Computed values

1. first intermediate (INT1) in the aqueous reaction of H2SO4 with SiF3-N(SiH3)2 (silicon nitride cluster model, Si-N scission), 3 further explicit waters, etchant at 1 mol/L, its parts already together, associative path; at this point: adduct: B3LYP-D4/C-PCM Si-N distance (bond to the leaving group) 1.723 Å, Si-O distance (new bond) 1.749 Å, angle between the new bond and the bond to the leaving group 123 degrees
2. hydroxylated α-Al2O3(0001), with 15.3 bridging OH per nm², Si atom (bonded to 3 Cl and Si, and to O of the surface) of intact adsorbed Si2Cl6, coverage 0.73 per nm²: r²SCAN+rVV10 (remark: partly dissociated, with a bond stretched by over 18%; a bond of the surface opens) shortest bond length Si-Cl 2.11 Å, longest bond length Si-Cl 2.45 Å, bond length Si-Si 2.36 Å, bond length Si-O (to the surface) 1.61 Å, height above the adsorbate-free surface's top heavy atom 2.1 Å
3. amorphous In-Ga-Zn oxide (In:Ga:Zn = 2:2:1), O atom (bonded to 1 In, 1 Ga and 2 Zn at 1.93 to 2.15 Å), defect-free, quenched sample 5: LAK on r²SCAN geometries (remark: such values missed their lab check; a learned potential made the glass) quadrupole coupling C_Q of ¹⁷O -1.55 MHz
4. amorphous InGaZnO4 (cooled at 3 K/ps), O atom (bonded to 2 In and 2 Zn; 3.80 Å from the defect) at an O vacancy holding two H (charge +2; as one H on metal and a hydroxyl; the missing O was bonded to 2 In, 1 Ga and 1 Zn; nearest metals Ga at 1.9 Å, Zn at 2.1 Å, In at 2.3 Å, In at 2.5 Å and Zn at 3.3 Å): r2SCAN (remark: such values missed their lab check; a learned potential made the glass) quadrupole coupling C_Q of ¹⁷O -2.99 MHz, field-gradient asymmetry η 0.33
5. CuAl2 (I4/mcm), Zn on Cu's site, rich limits set by the pure elements or spontaneous vacancies, ignoring other compounds: optB86b-vdW on r²SCAN geometries (remark: not checked against measurements) solution energy (Cu-rich, Zn from bulk Zn) 0.54 eV, solution energy (Al-rich, Zn from bulk Zn) 0.06 eV
6. Mo(110), with half a layer of O in threefold hollows (2×1): rev-vdW-DF2 work function 5.4 eV
7. silicon (Si), substitutional Fe dopant, total spin moment of 4 μB in the 0 charge state and 5 μB in the -1 charge state: DD-r²SCAN (remark: the spin is unsure; such barriers missed their lab check, and real ones can be far lower) classical capture barrier from the configuration-coordinate curves (electron capture at charge 0) 1.26 eV, Marcus capture barrier (electron capture at charge 0) 1.22 eV, Marcus capture barrier (hole capture at charge -1) 0.39 eV
8. the transition state of the gas-phase silylation Ir(acac)(CO)2 + SiH2Cl2 → Ir(SiHCl2)(CO)2 + Hacac, singlet path, step 1 of 2; Hacac: acetylacetone (enol), acac: acetylacetonate: ωB97X-D3(BJ) magnitude of the imaginary frequency 148 cm-1, Ir-H distance (additional bond between the two reactants) 1.93 Å, Ir-H Mayer bond order (additional bond between the two reactants) 0.20, total Hirshfeld charge on the first reactant's atoms 0.13 e
9. the Σ25 (534)[11-2] symmetric tilt grain boundary in fcc Al: r2SCAN (remark: not checked against measurements) work of separation 1.47 J/m²
10. polar orthorhombic (Pca21) HfO2 with La on 3.12% of the cation sites, Al on 3.12% of the cation sites and compensating vacancies on 1.56% of the O sites, stress-free, one quasi-random Hf30LaAlO63 cell, uniform polarization reversal with the polar and spacer layers swapping roles: r²SCAN+rVV10 (remark: not checked against measurements) energy of the reversed state relative to the start, with the dopants left in place 20.2 meV per formula unit, spontaneous polarization (half the charge switched along c) 48.2 μC/cm²
11. a-GaZnO (Ga:Zn = 1:5), Zn atom (bonded to 4 O; 3.93 Å from the defect) at an O vacancy holding two H (charge +2; as one H on metal and a hydroxyl; the missing O was bonded to 4 Zn; nearest metals Zn at 2.1 Å, Zn at 2.2 Å, Zn at 2.3 Å, Zn at 2.8 Å and Zn at 3.7 Å): HSE06 on r²SCAN geometries (remark: such values missed their lab check; a learned potential made the glass) quadrupole coupling C_Q of ⁶⁷Zn 31.1 MHz
12. the reaction Rh(EtCp)(CO)2* → Rh(EtCp)(CO)* + CO* on Rh(111): optB88-vdW//rev-vdW-DF2 (remark: the same calculation in rev-vdW-DF2 missed its lab check; it probably has a faster way to split) activation barrier from the adsorbed reactant 0.04 eV, energy of the transition state relative to the gas-phase reactant -3.37 eV
13. a-In–Ga–Zn–O with cation ratio In:Ga:Zn = 1:1:2, In atom (neighbours O at 2.06, 2.22, 2.26, 2.33, 2.52 and 2.55 Å; nearest metal Zn at 2.77 Å; 2.78 Å from the defect) with the most spin in its sphere at an O vacancy (charge +1; the missing O was bonded to 2 In and 2 Zn; nearest metals Zn at 1.7 Å, In at 2.3 Å, In at 2.8 Å, Zn at 3.1 Å and Ga at 3.1 Å): LAK on r²SCAN geometries (remark: not checked against measurements; a learned potential made the glass; it may ionize in a larger cell; the isotropic part lacks core polarization; this form is never the stable one in HSE06) isotropic ¹¹⁵In hyperfine coupling 2458 MHz, principal ¹¹⁵In hyperfine value (smallest in size) 2405 MHz, principal ¹¹⁵In hyperfine value (middle in size) 2411 MHz, principal ¹¹⁵In hyperfine value (largest in size) 2560 MHz
14. the gas-phase reaction CH3NC(CH3)NCO → CH3NC(CH3)N + CO: a collision-limit estimate on CCSD(T)//PBE0-D3(BJ) with Lindemann falloff (remark: not checked against measurements; the program warned about an electronic state; a species has a lower, rearranged form; the products need a change of spin) log10 of an upper bound on the rate constant in s⁻¹ (300 °C, in 100 Pa of N2) -11.2
15. reaction Co(Cp)* → Co(cyclo[CCHCHCHCH])* + H* on Co/Si-terminated CoSi(100) precovered with 13.7 Si per nm², surface cell area 1.17 nm²: rev-vdW-DF2 (remark: this method puts whole depositions too far uphill; the surface itself rearranges; the layer rearranges into a higher form than its reference, and a lower one may exist) reaction energy (each species adsorbed separately) -0.22 eV
16. TiAl (P4/mmm), free-standing 0.45 nm diameter [100] nanowire, indices of the four-atom cell, 4 atoms per repeat, as Al2Ti2: RPBE on rescaled r²SCAN geometries (remark: not checked against measurements) excess energy over the bulk crystal (0 K) 1.705 eV/atom, excess energy per nominal surface area (0 K) 1.89 J/m²